According to PBEsol+D3, Zn3SeTe2 [I-4m2] has a V/N of 25 Å³ per atom.
At the vdW-DF2 level, HfPI [P3m1] shows a V/N of 31 Å³ per atom.